DFT results

Q: What does PET-OMat-S (machine-learned potential) give for Y4ScAl5 [P4/mmm, tetragonal]?
A: The single-crystal elastic constant C44 is 69.78 GPa, the Poisson's ratio νH in the Hill approximation is 0.278, the longitudinal sound speed in the polycrystalline material is 5.332 km/s, the isotropic aggregate VS is 2.955 km/s and the elastic-constant Debye temperature TD is 347.1 K.

Q: What does r2SCAN give for Al3W2V [P4/mmm, tetragonal] (on the lattice of Ta3W2V)?
A: The average distance from each atom to its closest neighbor is 2.733 Å and the average distance from the Al site to the atoms in its nearest-neighbour shell is 2.936 Å.

Q: What does rVV10 give for Zr2S2SeTe [P3m1, trigonal] (on the lattice of Pt2S2SeTe)?
A: The lowest Γ-point phonon frequency excluding acoustic modes (imaginary reported as negative) is 65.29 cm^-1.

Task: estimate the HSE06 result for L12 NbRu3.
Answer: lowest Γ-point phonon frequency excluding acoustic modes (imaginary reported as negative) 130.9 cm^-1

Q: What does TASK give for AlBN2 [R3m, rhombohedral] (+1.6% uniaxial strain along [0001], other dimensions held)?
A: The calculated direct band gap is 5.228 eV.

Task: estimate the LDA result for full-Heusler TiNi2In.
Answer: volume 13.4 Å^3/atom

Q: What does G0W0+BSE give for Mg2AlTaO6 [Fm-3m, cubic]?
A: The refractive index at λ = 589 nm from the Bethe–Salpeter equation is 2.128.

Task: estimate the vdW-DF result for Sr2Cu2CoO2S2 [I4/mmm].
Answer: formation enthalpy -1.57 eV atom⁻¹

Q: What does r2SCAN give for InAl3Sb2As2 [P3m1] (remark: without LO-TO splitting)?
A: The highest Γ-point phonon frequency is 352 cm^-1.

Q: What does r2SCAN give for Sr2SSe [P4/mmm]?
A: The formation enthalpy is -2.41 eV atom⁻¹.

Task: estimate the r2SCAN result for MgCd4Te2Se3 [P1].
Answer: hole effective mass mh* harmonically averaged over directions 0.311 m_e

Q: What does PET-OMat-S (machine-learned potential) give for BaScTe3 [C2/m, monoclinic] (remark: doubtful: it relaxed to a cell whose proportions differ from the given one's by over 8%)?
A: The formation enthalpy is -1.26 eV atom⁻¹.